First-principles data

C on O's site near the interface of amorphous SiO2 on amorphous InGaZnO4, 2.5 Å into the amorphous InGaZnO4 from interface 2 by DFT (r2SCAN) (remark: one site in one model; one charge is only metastable; includes a wider rearrangement of the stack; its depth differs with its charge; the same calculation in HSE06 missed its lab check) → transition level above valence band of amorphous InGaZnO4 (+2/+1) 2.61 eV